Calculated properties

Within transition-state theory on HSE06-D3(BJ)//r2SCAN+rVV10 with a ωB97M-V cluster correction, the reaction SiCl4(g) → SiCl3* + Cl* (dissociative adsorption) at the two atoms of one dimer (bare Si and bare Si) on (2×1)-reconstructed Si(001) slab with the remaining surface sites capped by Cl atoms (simulation cell of area 2.36 nm²) (remark: r2SCAN+rVV10 missed its lab check on barriers) is found to have a lg(r/s⁻¹) per vacant site for reaction from the gas phase at 400 °C and 1 Torr of 0.1, a lg(r/s⁻¹) per vacant site for reaction from the gas phase at 600 °C and 1 Torr of 0.4, a lg(r/s⁻¹) per vacant site for reaction from the gas phase at 800 °C and 1 Torr of 0.7, a lg(r/s⁻¹) per vacant site for reaction from the gas phase at 1000 °C and 1 Torr of 0.9, a log10(k/s⁻¹) from the adsorbed state at 400 °C of 6.7 and a log10(k/s⁻¹) from the adsorbed state at 600 °C of 7.9.